DFT results

Formula & Space group & Functional & Result \\
\hline
PbMgZnF$_6$ & P$\bar{3}$1c, #163 & r²SCAN & in-plane (ab) electron effective mass 0.64 m_e; m$_e$*[001] 0.66 m_e \\
chalcopyrite CuBSe$_2$ & - & r²SCAN & in-plane (ab) electron effective mass 0.37 m_e; m$_e$*[001] 0.74 m_e \\
HoIBr2 & C2/m & r2SCAN+rVV10 & electron m* at 2° relative to [101] 0.63 m_e; b-axis electron effective mass 0.64 m_e; electron m* at 4° relative to [10$\bar{1}$] 2.2 m_e \\
NaBaPtH$_3$ & P6$_3$/mmc, #194 & r²SCAN & in-plane (ab) electron effective mass 0.56 m_e; m$_e$*[001] 0.26 m_e \\
K$_2$ZnSe$_2$ & Ibam, #72 & r2SCAN+rVV10 & m$_e$*[001] 0.24 m_e; electron effective mass along a 0.27 m_e; b-axis electron effective mass 0.28 m_e \\
Li₂RbBN₂ & I4/mmm, tetragonal & r²SCAN & in-plane (ab) electron effective mass 0.37 m_e; m$_e$*[001] 1.0 m_e \\
C28H28Cl2Sn2 & P-1 & r2SCAN+rVV10 & m$_e$* at 4° from a 0.77 m_e; effective mass of electrons at an angle of 8° to the crystallographic b axis 4.0 m_e; effective electron mass at 2° to the ab-plane normal 11 m_e \\
TeSe$_3$O$_9$ & Cc, #9 & r²SCAN & m$_e$* at 13° from a 2.1 m_e; effective electron mass at 13° to the ab-plane normal 3.1 m_e; b-axis electron effective mass 5.6 m_e \\
ordered Mg$_{0.5}$Cd$_{0.5}$TiO$_3$ & R3, #146 & r²SCAN & in-plane (ab) electron effective mass 3.1 m_e; m$_e$*[001] 6.9 m_e \\
Cs4Ca3F10 & I4/mmm & r²SCAN & in-plane (ab) electron effective mass 0.50 m_e; m$_e$*[001] 1.4 m_e \\
C$_{15}$H$_{18}$BrNO$_4$S & P2$_1$, #4 & r2SCAN+rVV10 & b-axis electron effective mass 2.4 m_e; m$_e$*[001] 4.6 m_e \\
Na3Cr3TiO8 & R-3m & r2SCAN+U & in-plane (ab) electron effective mass 3.9 m_e; m$_e$*[001] 22 m_e \\
LaMoO$_5$ & P2$_1$/c, #14 & r²SCAN & effective electron mass at 25° to the ab-plane normal 2.2 m_e; m$_e$* at 25° from a 2.5 m_e; b-axis electron effective mass 14 m_e \\
KV2SbO8 & Pnma & r²SCAN & b-axis electron effective mass 1.4 m_e; electron effective mass along a 11 m_e \\
TlUH2Br8 & P-1 & r2SCAN+rVV10 & effective mass of electrons at an angle of 5° to the crystallographic c axis 4.2 m_e; electron effective mass m* along a direction tilted 5° from the reciprocal axis b* 29 m_e \\
K$_4$SrSi$_3$O$_9$ & Ama2, #40 & r²SCAN & b-axis electron effective mass 0.48 m_e; m$_e$*[001] 0.49 m_e; electron effective mass along a 0.49 m_e \\